{"compound": "Mg2GaAl3O8", "space_group": "C2/m", "system": "neutral H interstitial, 28-atom cell, from the pure elements", "method": "SCAN", "remark": "doubtful: it includes the strain energy of another functional's geometry", "E_form [eV]": 3.37}
{"compound": "tetragonal Mg3O4Zn", "space_group": "P4/mmm, tetragonal", "system": "H_i (q = 0) center, (001) biaxial strain ε = +1.6%, 32-atom cell, relative to the pure elements", "method": "LAK", "remark": "doubtful: it includes the strain energy of another functional's geometry", "E_form [eV]": 3.57}
{"compound": "trigonal Se3TeW2", "space_group": "P3m1, trigonal", "system": "V_Se (q = 0) center (site 3 of 3), 24-atom simulation cell, with respect to the elemental phases", "method": "r²SCAN+rVV10", "remark": "doubtful: it includes the strain energy of another functional's geometry", "E_form [eV]": 3.63}
{"compound": "HfS6Zr2", "system": "V_S (q = 0) center (next to 1 Hf and 2 Zr) in a sheet, 27-atom simulation cell, with respect to the elemental phases", "method": "GGA-PBE", "remark": "doubtful: it includes the strain energy of another functional's geometry", "E_form [eV]": 2.89}
{"compound": "demicheleite-(Cl) (bismuth sulfochloride)", "system": "H_i (q = 0) center, 24-atom simulation cell, with respect to the elemental phases", "method": "PBE+D3(BJ)", "E_form [eV]": 1.06}
{"compound": "NaLaW2O8", "space_group": "C2", "system": "neutral W vacancy (site 1 of 2), 24-atom cell, from the pure elements", "method": "GGA-PBE", "remark": "doubtful: it relaxed to a cell whose proportions differ from the given one's by over 8%", "E_form [eV]": 11.42}
{"compound": "GeSiC2", "space_group": "P-4m2", "system": "neutral Ge-on-Si antisite, 32-atom cell, from the pure elements", "method": "PET-OMat-S+D3(BJ) (machine-learned potential)", "E_form [eV]": 1.30}
{"compound": "orthorhombic Mo3NbS8", "space_group": "Pmm2, orthorhombic", "system": "Nb_Mo (q = 0) center (site 3 of 3), 24-atom simulation cell, with respect to the elemental phases", "method": "LDA", "remark": "doubtful: it includes the strain energy of another functional's geometry", "E_form [eV]": -0.50}
{"compound": "tetragonal GeN8Si5", "space_group": "I-4, tetragonal", "system": "V_Si (q = 0) center (site 1 of 2), 28-atom simulation cell, with respect to the elemental phases", "method": "r²SCAN", "remark": "doubtful: it includes the strain energy of another functional's geometry", "E_form [eV]": 10.41}
{"compound": "rhombohedral ClO3Rb", "space_group": "R3m, rhombohedral", "system": "V_O (q = 0) center, 35-atom simulation cell, with respect to the elemental phases", "method": "PBEsol+D3(BJ)", "remark": "doubtful: it includes the strain energy of another functional's geometry", "E_form [eV]": 1.08}
{"compound": "Co4GeSi3", "space_group": "R3", "system": "neutral Co vacancy (next to 6 Co, 1 Ge and 6 Si), 32-atom cell, from the pure elements", "method": "GGA-PBEsol", "E_form [eV]": 1.58}
{"compound": "tungsten disulfide (WS2)", "system": "V_S (q = 0) center in a sheet, 36-atom simulation cell, W-rich chemical potentials", "method": "PET-OMat-S (machine-learned potential)", "E_form [eV]": 1.78}